DFT results

BaNbS3 [Pm-3m, #221] by r2SCAN => Drude plasma energy ħΩ_p 4.06 eV, rms electron group velocity at E_F 7.21 ×10⁵ m/s, ρ_0λ product 21.6 ×10⁻¹⁶ Ω m², spin polarization of the current 4 %